DFT results

DFT-HSE06 gives orthorhombic ordered Sc0.8Ga0.2N in Immm, orthorhombic a lowest q = 0 optical phonon frequency ν_opt (minus sign if imaginary) of 65.82 cm⁻¹.